Relaxed structures from a DFT study of these cases:
- a 2-atom Ta cluster on bare rutile TiO2(110)
- a single Ta adatom on bare rutile TiO2(110)
- a 3-atom Ta cluster on bare rutile TiO2(110)
- a 4-atom Ta cluster on bare rutile TiO2(110)
- a 5-atom Ta cluster on bare rutile TiO2(110)
- a 6-atom Ta cluster on bare rutile TiO2(110)

They can include metastable forms and reference structures, such as a clean host or a free molecule. Learned potentials proposed many of the starting structures, and made any amorphous part.

A slab (H12O78Ta2Ti36, net moment 2.6 μB), relaxed in r2SCAN+rVV10 with the first 54 atoms held:
128
Lattice="10.9719 0 0 3.3121 10.4601 0 0 0 28.6" pbc="T T F"
H 0.693 0.504 2
H 3.074 2.247 2
H 5.455 3.991 2
H 7.836 5.734 2
H 10.216 7.477 2
H 12.597 9.221 2
H 6.2 1.511 2.433
O 2.484 1.582 2.391
O 4.865 3.325 2.391
H 8.581 3.255 2.433
H 10.962 4.998 2.433
O 7.245 5.068 2.391
H 2.371 6.741 2.433
O 9.626 6.812 2.391
H 4.751 8.485 2.433
O 12.007 8.555 2.391
H 7.132 10.228 2.433
O 3.415 10.298 2.391
O 6.676 0.872 3.001
O 9.057 2.615 3.001
O 11.438 4.358 3.001
O 2.846 6.102 3.001
O 5.227 7.845 3.001
O 7.608 9.588 3.001
Ti 0 0 4.27
Ti 5.486 0 4.27
O 9.032 0.152 4.27
O 4.321 1.591 4.27
Ti 2.381 1.743 4.27
Ti 7.867 1.743 4.27
O 11.413 1.895 4.27
O 6.701 3.335 4.27
Ti 4.761 3.487 4.27
Ti 10.247 3.487 4.27
O 2.821 3.639 4.27
O 9.082 5.078 4.27
Ti 1.656 5.23 4.27
Ti 7.142 5.23 4.27
O 5.202 5.382 4.27
O 11.463 6.822 4.27
Ti 4.037 6.973 4.27
Ti 9.523 6.973 4.27
O 7.583 7.125 4.27
O 2.871 8.565 4.27
Ti 6.417 8.717 4.27
Ti 11.903 8.717 4.27
O 9.964 8.869 4.27
O 5.252 10.308 4.27
O 6.676 0.872 5.538
O 9.057 2.615 5.538
O 11.438 4.358 5.538
O 2.846 6.102 5.538
O 5.227 7.845 5.538
O 7.608 9.588 5.538
O 2.411 1.738 6.314
O 4.772 3.467 6.314
O 7.157 5.213 6.304
O 9.534 6.954 6.286
O 11.934 8.711 6.286
O 3.338 10.452 6.304
Ti 1.204 0.859 7.465
Ti 6.697 0.871 7.513
O 11.012 2.445 7.545
Ti 3.59 2.607 7.507
Ti 11.444 4.339 7.513
Ti 5.975 4.353 7.465
O 4.809 5.937 7.545
Ti 2.87 6.096 7.513
Ti 8.373 6.109 7.474
Ti 10.732 7.837 7.508
Ti 7.611 9.574 7.513
Ti 13.09 9.564 7.475
O 8.637 0.709 7.568
O 4.745 1.022 7.577
Ti 9.071 2.605 7.621
O 7.132 2.766 7.559
O 2.426 4.189 7.562
O 9.506 4.502 7.583
O 11.895 6.242 7.571
O 7.18 7.677 7.568
Ti 5.241 7.834 7.622
O 3.303 7.994 7.584
O 9.561 9.429 7.555
O 5.674 9.733 7.559
O 0.052 0.023 8.85
O 9.534 6.968 8.778
O 11.918 8.714 8.779
O 2.396 1.738 8.868
O 4.774 3.479 8.869
O 7.117 5.197 8.85
O 6.689 0.935 9.568
O 9.076 2.598 9.649
O 11.466 4.262 9.567
O 2.941 6.054 9.567
O 5.247 7.83 9.649
O 7.554 9.603 9.567
Ti 5.413 0.11 10.571
Ti 1.765 5.093 10.57
Ti 9.398 6.855 10.643
Ti 12.065 8.809 10.643
Ti 0.135 0.072 10.651
Ti 2.374 1.714 10.683
Ti 4.804 3.493 10.683
Ti 7.043 5.132 10.651
O 11.486 6.801 10.679
O 9.977 8.862 10.682
O 9.145 0.165 10.93
O 9.007 5.036 10.918
O 7.547 7.03 10.93
O 2.945 8.632 10.919
Ti 7.958 1.747 11.033
Ti 10.192 3.456 11.033
Ti 4.094 7.024 11.033
Ti 6.398 8.638 11.033
O 4.341 1.575 11.073
O 11.483 1.953 11.137
O 6.667 3.248 11.133
O 2.837 3.629 11.079
O 5.136 5.341 11.139
O 5.355 10.323 11.13
O 6.903 0.441 12.219
O 9.075 2.603 12.178
O 11.245 4.762 12.217
O 2.53 6.415 12.216
O 5.244 7.834 12.178
O 7.96 9.252 12.218
Ta 11.627 6.608 12.616
Ta 9.835 9.056 12.617

A slab (H12O78Ta2Ti36, net moment 2.5 μB), relaxed in r2SCAN+rVV10 with the first 54 atoms held:
128
Lattice="10.9719 0 0 3.3121 10.4601 0 0 0 28.6" pbc="T T F"
H 0.693 0.504 2
H 3.074 2.247 2
H 5.455 3.991 2
H 7.836 5.734 2
H 10.216 7.477 2
H 12.597 9.221 2
H 6.2 1.511 2.433
O 2.484 1.582 2.391
O 4.865 3.325 2.391
H 8.581 3.255 2.433
H 10.962 4.998 2.433
O 7.245 5.068 2.391
H 2.371 6.741 2.433
O 9.626 6.812 2.391
H 4.751 8.485 2.433
O 12.007 8.555 2.391
H 7.132 10.228 2.433
O 3.415 10.298 2.391
O 6.676 0.872 3.001
O 9.057 2.615 3.001
O 11.438 4.358 3.001
O 2.846 6.102 3.001
O 5.227 7.845 3.001
O 7.608 9.588 3.001
Ti 0 0 4.27
Ti 5.486 0 4.27
O 9.032 0.152 4.27
O 4.321 1.591 4.27
Ti 2.381 1.743 4.27
Ti 7.867 1.743 4.27
O 11.413 1.895 4.27
O 6.701 3.335 4.27
Ti 4.761 3.487 4.27
Ti 10.247 3.487 4.27
O 2.821 3.639 4.27
O 9.082 5.078 4.27
Ti 1.656 5.23 4.27
Ti 7.142 5.23 4.27
O 5.202 5.382 4.27
O 11.463 6.822 4.27
Ti 4.037 6.973 4.27
Ti 9.523 6.973 4.27
O 7.583 7.125 4.27
O 2.871 8.565 4.27
Ti 6.417 8.717 4.27
Ti 11.903 8.717 4.27
O 9.964 8.869 4.27
O 5.252 10.308 4.27
O 6.676 0.872 5.538
O 9.057 2.615 5.538
O 11.438 4.358 5.538
O 2.846 6.102 5.538
O 5.227 7.845 5.538
O 7.608 9.588 5.538
O 2.403 1.714 6.313
O 4.81 3.49 6.322
O 7.158 5.196 6.32
O 9.554 6.941 6.289
O 11.949 8.691 6.313
O 3.339 10.438 6.326
Ti 3.624 2.609 7.445
O 8.634 0.681 7.502
Ti 1.215 0.858 7.498
Ti 9.066 2.58 7.499
O 2.423 4.173 7.524
Ti 11.46 4.357 7.529
Ti 2.852 6.073 7.487
Ti 8.336 6.09 7.522
O 7.175 7.68 7.507
Ti 5.247 7.826 7.526
Ti 10.694 7.841 7.457
O 9.575 9.426 7.515
Ti 7.632 9.583 7.494
Ti 13.106 9.564 7.496
Ti 6.707 0.85 7.649
O 4.76 1.015 7.568
O 11.041 2.45 7.595
O 7.147 2.761 7.624
Ti 6.013 4.375 7.559
O 9.506 4.486 7.603
O 4.801 5.928 7.568
O 11.896 6.253 7.576
O 3.29 7.973 7.604
O 5.68 9.731 7.584
O 9.508 7.023 8.785
O 2.428 1.72 8.86
O 4.776 3.428 8.857
O 7.153 5.304 8.875
O 11.888 8.736 8.895
O 3.325 10.448 8.865
O 9.113 2.355 9.53
O 7.686 9.535 9.515
O 6.758 0.781 9.624
O 11.469 4.44 9.591
O 2.867 5.932 9.557
O 5.278 7.818 9.59
Ti 10.094 6.438 10.44
Ti 10.375 3.205 10.524
O 9.104 4.788 10.626
Ti 6.442 8.881 10.649
Ti 2.513 1.687 10.661
Ti 4.805 3.382 10.665
Ti 3.977 6.762 10.665
Ti 12.046 8.726 10.709
Ti 3.304 10.382 10.676
Ti 7.136 5.329 10.801
O 5.18 5.271 10.903
O 11.526 1.826 11.026
O 11.824 6.834 10.996
O 3.008 8.511 10.994
Ti 8.942 10.45 11.015
O 4.414 1.472 11.063
Ti 7.894 1.744 11.075
O 6.73 3.363 11.065
Ti 1.805 5.131 11.141
O 5.28 10.242 11.081
O 9.144 0.142 11.207
O 2.887 3.515 11.154
O 9.99 8.463 11.272
O 6.743 7.143 11.63
O 9.104 2.84 12.119
O 3.028 6.049 12.084
O 7.724 9.37 12.067
O 6.768 0.776 12.162
O 11.244 4.531 12.16
Ta 8.538 7.481 12.322
Ta 9.386 4.83 12.655
O 9.004 6.303 13.812

A slab (H12O78Ta2Ti36, net moment 2.3 μB), relaxed in PBEsol with the first 54 atoms held:
128
Lattice="10.9719 0 0 3.3121 10.4601 0 0 0 28.6" pbc="T T F"
H 0.693 0.504 2
H 3.074 2.247 2
H 5.455 3.991 2
H 7.836 5.734 2
H 10.216 7.477 2
H 12.597 9.221 2
H 6.2 1.511 2.433
O 2.484 1.582 2.391
O 4.865 3.325 2.391
H 8.581 3.255 2.433
H 10.962 4.998 2.433
O 7.245 5.068 2.391
H 2.371 6.741 2.433
O 9.626 6.812 2.391
H 4.751 8.485 2.433
O 12.007 8.555 2.391
H 7.132 10.228 2.433
O 3.415 10.298 2.391
O 6.676 0.872 3.001
O 9.057 2.615 3.001
O 11.438 4.358 3.001
O 2.846 6.102 3.001
O 5.227 7.845 3.001
O 7.608 9.588 3.001
Ti 0 0 4.27
Ti 5.486 0 4.27
O 9.032 0.152 4.27
O 4.321 1.591 4.27
Ti 2.381 1.743 4.27
Ti 7.867 1.743 4.27
O 11.413 1.895 4.27
O 6.701 3.335 4.27
Ti 4.761 3.487 4.27
Ti 10.247 3.487 4.27
O 2.821 3.639 4.27
O 9.082 5.078 4.27
Ti 1.656 5.23 4.27
Ti 7.142 5.23 4.27
O 5.202 5.382 4.27
O 11.463 6.822 4.27
Ti 4.037 6.973 4.27
Ti 9.523 6.973 4.27
O 7.583 7.125 4.27
O 2.871 8.565 4.27
Ti 6.417 8.717 4.27
Ti 11.903 8.717 4.27
O 9.964 8.869 4.27
O 5.252 10.308 4.27
O 6.676 0.872 5.538
O 9.057 2.615 5.538
O 11.438 4.358 5.538
O 2.846 6.102 5.538
O 5.227 7.845 5.538
O 7.608 9.588 5.538
O 2.409 1.743 6.324
O 4.768 3.47 6.324
O 7.156 5.218 6.311
O 9.538 6.962 6.293
O 11.927 8.711 6.293
O 3.335 10.454 6.312
Ti 1.195 0.861 7.46
Ti 6.693 0.875 7.515
O 11.012 2.446 7.549
Ti 3.586 2.612 7.504
Ti 11.441 4.344 7.515
Ti 5.977 4.363 7.459
O 4.808 5.937 7.549
Ti 2.867 6.101 7.515
Ti 8.382 6.123 7.472
Ti 10.729 7.843 7.524
Ti 7.608 9.579 7.515
Ti 13.076 9.561 7.473
O 8.635 0.711 7.571
O 4.742 1.027 7.579
Ti 9.067 2.609 7.612
O 7.128 2.771 7.558
O 2.426 4.189 7.569
O 9.504 4.505 7.58
O 11.893 6.244 7.571
O 7.18 7.68 7.571
Ti 5.238 7.839 7.612
O 3.301 7.997 7.581
O 9.559 9.432 7.562
O 5.671 9.738 7.559
O 9.53 6.964 8.794
O 11.923 8.717 8.794
O 0.054 0.026 8.863
O 2.396 1.74 8.886
O 4.773 3.481 8.886
O 7.114 5.196 8.862
O 6.691 0.944 9.568
O 9.071 2.607 9.648
O 11.452 4.271 9.569
O 2.936 6.07 9.569
O 5.241 7.837 9.648
O 7.545 9.604 9.568
Ti 0.106 0.062 10.647
Ti 5.427 0.092 10.567
Ti 1.742 5.125 10.569
Ti 7.063 5.157 10.647
Ti 2.397 1.739 10.681
Ti 4.772 3.478 10.681
O 11.477 6.814 10.679
Ti 9.395 6.862 10.657
Ti 12.061 8.814 10.658
O 9.976 8.863 10.677
O 9.157 0.179 10.938
O 8.984 5.037 10.934
O 7.531 7.022 10.938
O 2.952 8.655 10.935
Ti 7.948 1.767 11.023
Ti 10.192 3.449 11.024
Ti 4.101 7.022 11.024
Ti 6.381 8.655 11.023
O 4.338 1.579 11.084
O 11.491 1.943 11.109
O 6.651 3.276 11.105
O 2.831 3.638 11.086
O 5.146 5.33 11.108
O 5.336 10.347 11.106
O 6.919 0.448 12.213
O 9.069 2.609 12.175
O 11.22 4.771 12.216
O 2.53 6.442 12.216
O 5.24 7.84 12.175
O 7.95 9.237 12.213
Ta 11.63 6.604 12.613
Ta 9.822 9.074 12.611

A slab (H12O78Ta2Ti36, net moment 2.3 μB), relaxed in rev-vdW-DF2 with the first 54 atoms held:
128
Lattice="10.9719 0 0 3.3121 10.4601 0 0 0 28.6" pbc="T T F"
H 0.693 0.504 2
H 3.074 2.247 2
H 5.455 3.991 2
H 7.836 5.734 2
H 10.216 7.477 2
H 12.597 9.221 2
H 6.2 1.511 2.433
O 2.484 1.582 2.391
O 4.865 3.325 2.391
H 8.581 3.255 2.433
H 10.962 4.998 2.433
O 7.245 5.068 2.391
H 2.371 6.741 2.433
O 9.626 6.812 2.391
H 4.751 8.485 2.433
O 12.007 8.555 2.391
H 7.132 10.228 2.433
O 3.415 10.298 2.391
O 6.676 0.872 3.001
O 9.057 2.615 3.001
O 11.438 4.358 3.001
O 2.846 6.102 3.001
O 5.227 7.845 3.001
O 7.608 9.588 3.001
Ti 0 0 4.27
Ti 5.486 0 4.27
O 9.032 0.152 4.27
O 4.321 1.591 4.27
Ti 2.381 1.743 4.27
Ti 7.867 1.743 4.27
O 11.413 1.895 4.27
O 6.701 3.335 4.27
Ti 4.761 3.487 4.27
Ti 10.247 3.487 4.27
O 2.821 3.639 4.27
O 9.082 5.078 4.27
Ti 1.656 5.23 4.27
Ti 7.142 5.23 4.27
O 5.202 5.382 4.27
O 11.463 6.822 4.27
Ti 4.037 6.973 4.27
Ti 9.523 6.973 4.27
O 7.583 7.125 4.27
O 2.871 8.565 4.27
Ti 6.417 8.717 4.27
Ti 11.903 8.717 4.27
O 9.964 8.869 4.27
O 5.252 10.308 4.27
O 6.676 0.872 5.538
O 9.057 2.615 5.538
O 11.438 4.358 5.538
O 2.846 6.102 5.538
O 5.227 7.845 5.538
O 7.608 9.588 5.538
O 2.409 1.74 6.336
O 4.77 3.469 6.336
O 7.157 5.217 6.324
O 9.536 6.958 6.305
O 11.93 8.711 6.306
O 3.335 10.452 6.325
Ti 1.199 0.855 7.482
Ti 6.698 0.87 7.529
Ti 3.591 2.606 7.528
Ti 11.444 4.339 7.53
Ti 5.982 4.357 7.482
Ti 2.871 6.096 7.529
Ti 8.385 6.118 7.498
Ti 10.734 7.836 7.544
Ti 7.611 9.573 7.53
Ti 13.08 9.556 7.5
O 8.636 0.709 7.597
O 4.742 1.026 7.598
O 11.013 2.444 7.573
O 7.128 2.771 7.582
O 2.427 4.188 7.589
O 9.504 4.505 7.608
O 4.81 5.936 7.573
O 11.893 6.244 7.59
O 7.181 7.678 7.597
O 3.301 7.997 7.609
O 9.56 9.431 7.579
O 5.671 9.738 7.583
Ti 9.071 2.606 7.676
Ti 5.24 7.835 7.676
O 9.536 6.967 8.831
O 11.919 8.712 8.832
O 0.054 0.026 8.9
O 2.399 1.741 8.923
O 4.771 3.478 8.923
O 7.114 5.196 8.899
O 6.692 0.94 9.604
O 11.454 4.269 9.605
O 2.937 6.067 9.604
O 7.549 9.601 9.605
O 9.073 2.604 9.692
O 5.244 7.834 9.692
Ti 5.431 0.088 10.605
Ti 1.742 5.124 10.605
Ti 0.108 0.061 10.693
Ti 2.402 1.74 10.728
Ti 4.77 3.473 10.728
Ti 7.064 5.155 10.693
O 11.484 6.805 10.747
Ti 9.405 6.866 10.704
Ti 12.054 8.805 10.706
O 9.973 8.867 10.748
O 9.152 0.174 10.987
O 8.993 5.036 10.979
O 7.537 7.027 10.986
O 2.951 8.646 10.98
O 4.344 1.572 11.146
Ti 7.945 1.763 11.091
Ti 10.199 3.449 11.092
O 2.829 3.642 11.148
Ti 4.098 7.016 11.092
Ti 6.387 8.656 11.091
O 11.492 1.942 11.168
O 6.654 3.271 11.162
O 5.146 5.33 11.166
O 5.339 10.343 11.163
O 9.071 2.607 12.249
O 5.242 7.837 12.249
O 6.918 0.456 12.293
O 11.223 4.758 12.295
O 2.542 6.434 12.294
O 7.943 9.238 12.295
Ta 11.638 6.595 12.703
Ta 9.819 9.078 12.703

A slab (H12O78Ta3Ti36, net moment 1.6 μB), relaxed in r2SCAN+rVV10 with the first 54 atoms held:
129
Lattice="10.9719 0 0 3.3121 10.4601 0 0 0 28.6" pbc="T T F"
H 0.693 0.504 2
H 3.074 2.247 2
H 5.455 3.991 2
H 7.836 5.734 2
H 10.216 7.477 2
H 12.597 9.221 2
H 6.2 1.511 2.433
O 2.484 1.582 2.391
O 4.865 3.325 2.391
H 8.581 3.255 2.433
H 10.962 4.998 2.433
O 7.245 5.068 2.391
H 2.371 6.741 2.433
O 9.626 6.812 2.391
H 4.751 8.485 2.433
O 12.007 8.555 2.391
H 7.132 10.228 2.433
O 3.415 10.298 2.391
O 6.676 0.872 3.001
O 9.057 2.615 3.001
O 11.438 4.358 3.001
O 2.846 6.102 3.001
O 5.227 7.845 3.001
O 7.608 9.588 3.001
Ti 0 0 4.27
Ti 5.486 0 4.27
O 9.032 0.152 4.27
O 4.321 1.591 4.27
Ti 2.381 1.743 4.27
Ti 7.867 1.743 4.27
O 11.413 1.895 4.27
O 6.701 3.335 4.27
Ti 4.761 3.487 4.27
Ti 10.247 3.487 4.27
O 2.821 3.639 4.27
O 9.082 5.078 4.27
Ti 1.656 5.23 4.27
Ti 7.142 5.23 4.27
O 5.202 5.382 4.27
O 11.463 6.822 4.27
Ti 4.037 6.973 4.27
Ti 9.523 6.973 4.27
O 7.583 7.125 4.27
O 2.871 8.565 4.27
Ti 6.417 8.717 4.27
Ti 11.903 8.717 4.27
O 9.964 8.869 4.27
O 5.252 10.308 4.27
O 6.676 0.872 5.538
O 9.057 2.615 5.538
O 11.438 4.358 5.538
O 2.846 6.102 5.538
O 5.227 7.845 5.538
O 7.608 9.588 5.538
O 2.397 1.731 6.288
O 4.781 3.475 6.302
O 7.165 5.221 6.311
O 9.538 6.96 6.311
O 11.923 8.706 6.302
O 3.337 10.452 6.287
Ti 3.542 2.583 7.465
Ti 9.063 2.597 7.549
Ti 5.957 4.328 7.454
Ti 11.454 4.365 7.548
Ti 8.35 6.095 7.482
Ti 5.234 7.813 7.532
Ti 10.749 7.853 7.454
Ti 7.633 9.592 7.531
Ti 13.157 9.609 7.464
O 8.627 0.707 7.572
Ti 1.212 0.859 7.558
O 4.752 1.015 7.579
O 11.005 2.462 7.571
O 7.119 2.758 7.563
O 2.424 4.2 7.572
O 9.505 4.511 7.564
O 4.802 5.933 7.553
O 11.895 6.257 7.562
O 7.187 7.675 7.556
O 3.301 7.987 7.578
O 9.569 9.424 7.552
O 5.688 9.725 7.581
Ti 6.691 0.861 7.737
Ti 2.859 6.093 7.738
O 2.412 1.747 8.793
O 3.314 10.441 8.792
O 4.804 3.503 8.852
O 7.154 5.221 8.872
O 9.54 6.969 8.871
O 11.889 8.69 8.852
O 6.689 0.856 9.629
O 8.986 2.631 9.552
O 11.454 4.438 9.552
O 2.869 6.091 9.629
O 5.247 7.747 9.554
O 7.705 9.548 9.553
Ti 4.835 3.517 10.636
Ti 10.22 3.537 10.615
Ti 6.501 8.615 10.57
Ti 11.864 8.665 10.636
Ti 2.49 1.816 10.69
O 11.431 1.882 10.654
Ti 7.156 5.211 10.66
Ti 9.548 6.963 10.66
O 5.276 10.288 10.712
Ti 14.194 10.386 10.689
O 9 0.064 10.936
O 4.389 1.657 10.937
O 2.926 3.652 10.935
O 2.8 8.528 10.938
O 9.087 5.084 11.019
O 7.611 7.098 11.027
Ti 5.527 0.031 11.075
Ti 7.906 1.726 11.087
O 6.755 3.368 11.064
Ti 1.671 5.196 11.087
O 5.274 5.396 11.065
O 11.425 6.789 11.065
Ti 4.006 6.952 11.075
O 9.941 8.812 11.066
O 9.329 2.408 12.14
O 11.564 4.044 12.139
O 6.702 0.863 12.169
O 2.857 6.083 12.169
O 5.117 8.13 12.172
O 7.38 9.787 12.171
Ta 11.318 2.035 12.718
Ta 5.467 10.027 12.716
Ta 1.191 0.9 14.768

A slab (H12O78Ta3Ti36, net moment 3.5 μB), relaxed in r2SCAN+rVV10 with the first 54 atoms held:
129
Lattice="10.9719 0 0 3.3121 10.4601 0 0 0 28.6" pbc="T T F"
H 0.693 0.504 2
H 3.074 2.247 2
H 5.455 3.991 2
H 7.836 5.734 2
H 10.216 7.477 2
H 12.597 9.221 2
H 6.2 1.511 2.433
O 2.484 1.582 2.391
O 4.865 3.325 2.391
H 8.581 3.255 2.433
H 10.962 4.998 2.433
O 7.245 5.068 2.391
H 2.371 6.741 2.433
O 9.626 6.812 2.391
H 4.751 8.485 2.433
O 12.007 8.555 2.391
H 7.132 10.228 2.433
O 3.415 10.298 2.391
O 6.676 0.872 3.001
O 9.057 2.615 3.001
O 11.438 4.358 3.001
O 2.846 6.102 3.001
O 5.227 7.845 3.001
O 7.608 9.588 3.001
Ti 0 0 4.27
Ti 5.486 0 4.27
O 9.032 0.152 4.27
O 4.321 1.591 4.27
Ti 2.381 1.743 4.27
Ti 7.867 1.743 4.27
O 11.413 1.895 4.27
O 6.701 3.335 4.27
Ti 4.761 3.487 4.27
Ti 10.247 3.487 4.27
O 2.821 3.639 4.27
O 9.082 5.078 4.27
Ti 1.656 5.23 4.27
Ti 7.142 5.23 4.27
O 5.202 5.382 4.27
O 11.463 6.822 4.27
Ti 4.037 6.973 4.27
Ti 9.523 6.973 4.27
O 7.583 7.125 4.27
O 2.871 8.565 4.27
Ti 6.417 8.717 4.27
Ti 11.903 8.717 4.27
O 9.964 8.869 4.27
O 5.252 10.308 4.27
O 6.676 0.872 5.538
O 9.057 2.615 5.538
O 11.438 4.358 5.538
O 2.846 6.102 5.538
O 5.227 7.845 5.538
O 7.608 9.588 5.538
O 2.41 1.73 6.319
O 4.778 3.457 6.308
O 7.178 5.215 6.297
O 9.564 6.963 6.306
O 11.906 8.694 6.309
O 3.332 10.435 6.31
Ti 1.186 0.845 7.436
Ti 5.997 4.368 7.43
Ti 6.702 0.876 7.512
O 11.014 2.433 7.542
Ti 3.603 2.61 7.492
Ti 11.448 4.327 7.518
O 4.819 5.931 7.503
Ti 2.875 6.091 7.532
Ti 8.414 6.131 7.491
O 7.178 7.678 7.549
Ti 5.233 7.83 7.507
Ti 13.043 9.531 7.485
Ti 7.634 9.569 7.514
O 8.631 0.705 7.571
O 4.74 1.021 7.582
O 7.131 2.766 7.568
O 2.438 4.182 7.553
O 9.518 4.497 7.6
O 11.906 6.229 7.615
Ti 10.726 7.823 7.62
O 3.301 7.988 7.558
O 9.564 9.434 7.572
O 5.677 9.742 7.586
Ti 9.074 2.601 7.693
O 7.119 5.205 8.828
O 9.507 6.958 8.823
O 11.947 8.706 8.836
O 0.025 0.029 8.862
O 2.382 1.766 8.879
O 4.773 3.495 8.868
O 6.697 0.926 9.569
O 9.085 2.586 9.645
O 11.496 4.218 9.566
O 3.015 6.05 9.576
O 5.192 7.798 9.553
O 7.616 9.573 9.58
Ti 10.987 0.071 10.633
Ti 7.078 5.047 10.602
Ti 1.781 5.119 10.556
Ti 6.233 8.794 10.63
Ti 5.523 0.144 10.689
Ti 2.394 1.8 10.654
Ti 4.814 3.495 10.67
O 11.561 6.736 10.654
Ti 9.543 6.853 10.799
Ti 12.057 8.708 10.781
O 9.977 8.823 10.752
O 9.13 0.136 10.976
O 4.296 1.574 11.019
O 8.996 5.006 10.972
O 7.543 7.002 10.993
O 3.009 8.669 11.007
O 5.278 10.371 10.974
Ti 7.944 1.704 11.095
O 11.493 1.899 11.108
O 6.686 3.231 11.109
Ti 10.211 3.474 11.056
O 2.849 3.62 11.104
Ti 4.106 6.969 11.103
O 5.227 5.341 11.18
O 6.779 0.516 12.134
O 9.097 2.57 12.19
O 11.279 4.683 12.183
O 2.601 6.391 12.244
O 5.588 7.891 12.229
O 7.815 9.451 12.258
Ta 11.674 6.555 12.658
Ta 9.978 8.847 12.732
Ta 7.608 7.684 12.83

A slab (H12O78Ta3Ti36, net moment 4.4 μB), relaxed in r2SCAN+rVV10 with the first 54 atoms held:
129
Lattice="10.9719 0 0 3.3121 10.4601 0 0 0 28.6" pbc="T T F"
H 0.693 0.504 2
H 3.074 2.247 2
H 5.455 3.991 2
H 7.836 5.734 2
H 10.216 7.477 2
H 12.597 9.221 2
H 6.2 1.511 2.433
O 2.484 1.582 2.391
O 4.865 3.325 2.391
H 8.581 3.255 2.433
H 10.962 4.998 2.433
O 7.245 5.068 2.391
H 2.371 6.741 2.433
O 9.626 6.812 2.391
H 4.751 8.485 2.433
O 12.007 8.555 2.391
H 7.132 10.228 2.433
O 3.415 10.298 2.391
O 6.676 0.872 3.001
O 9.057 2.615 3.001
O 11.438 4.358 3.001
O 2.846 6.102 3.001
O 5.227 7.845 3.001
O 7.608 9.588 3.001
Ti 0 0 4.27
Ti 5.486 0 4.27
O 9.032 0.152 4.27
O 4.321 1.591 4.27
Ti 2.381 1.743 4.27
Ti 7.867 1.743 4.27
O 11.413 1.895 4.27
O 6.701 3.335 4.27
Ti 4.761 3.487 4.27
Ti 10.247 3.487 4.27
O 2.821 3.639 4.27
O 9.082 5.078 4.27
Ti 1.656 5.23 4.27
Ti 7.142 5.23 4.27
O 5.202 5.382 4.27
O 11.463 6.822 4.27
Ti 4.037 6.973 4.27
Ti 9.523 6.973 4.27
O 7.583 7.125 4.27
O 2.871 8.565 4.27
Ti 6.417 8.717 4.27
Ti 11.903 8.717 4.27
O 9.964 8.869 4.27
O 5.252 10.308 4.27
O 6.676 0.872 5.538
O 9.057 2.615 5.538
O 11.438 4.358 5.538
O 2.846 6.102 5.538
O 5.227 7.845 5.538
O 7.608 9.588 5.538
O 2.396 1.711 6.298
O 4.796 3.474 6.289
O 7.179 5.219 6.299
O 9.531 6.957 6.302
O 11.924 8.695 6.299
O 3.341 10.45 6.306
Ti 3.607 2.619 7.422
Ti 13.094 9.566 7.443
O 8.628 0.694 7.536
Ti 1.209 0.866 7.502
Ti 9.065 2.588 7.527
O 2.438 4.186 7.5
Ti 6.029 4.385 7.493
Ti 2.855 6.086 7.519
Ti 5.253 7.831 7.519
Ti 10.678 7.799 7.482
Ti 7.633 9.594 7.524
O 4.752 1.023 7.565
O 11.026 2.441 7.554
O 7.135 2.754 7.596
Ti 11.467 4.353 7.558
O 9.524 4.489 7.605
O 4.798 5.935 7.552
Ti 8.346 6.083 7.603
O 11.892 6.245 7.552
O 7.187 7.692 7.563
O 3.3 7.996 7.576
O 9.562 9.424 7.574
O 5.673 9.737 7.573
Ti 6.693 0.858 7.714
O 2.393 1.753 8.85
O 4.742 3.46 8.815
O 7.134 5.215 8.812
O 9.567 6.965 8.822
O 11.936 8.749 8.843
O 10.971 0.015 8.851
O 6.702 0.849 9.645
O 9.107 2.484 9.555
O 11.598 4.314 9.573
O 2.797 6.048 9.551
O 5.239 7.838 9.565
O 7.619 9.641 9.563
Ti 4.688 3.301 10.595
Ti 10.373 3.355 10.563
Ti 3.866 7.043 10.63
Ti 11.972 8.816 10.637
Ti 10.948 0.029 10.656
Ti 2.426 1.752 10.664
O 9.197 5.011 10.656
Ti 9.711 6.989 10.747
Ti 6.434 8.878 10.693
Ti 7.177 5.105 10.79
O 7.604 7.079 10.755
O 6.608 3.275 10.978
O 5.17 5.282 10.964
O 11.596 6.907 10.996
O 2.92 8.607 11.019
O 10.048 8.859 10.965
O 5.239 10.298 11.02
O 4.297 1.487 11.1
Ti 7.824 1.726 11.069
O 11.448 1.894 11.095
Ti 1.734 5.24 11.114
Ti 8.876 10.405 11.107
O 9.089 0.203 11.167
O 2.838 3.595 11.172
O 7.698 9.23 12.141
O 6.69 0.842 12.199
O 8.904 2.967 12.172
O 3.182 6.114 12.207
O 5.412 7.681 12.232
O 11.209 4.645 12.251
Ta 9.309 4.835 12.655
Ta 7.591 7.105 12.721
Ta 5.261 5.908 12.816
